{"formula": "corundum (alumina)", "case": "Ni interstitial defect, charge +1, spin 1/2, about Ci symmetry, nucleus: Ni with 6 O at 2.01 to 2.13 Å and 2 Al at 2.18 Å, part of the defect and with the most spin", "xc": "HSE06", "net unpaired spin inside the atomic Voronoi polyhedron [electrons]": 0.908, "local s-channel spin population (PAW-sphere projection) [electrons]": 0.005, "d-orbital spin population in the atom's PAW sphere [electrons]": 0.905}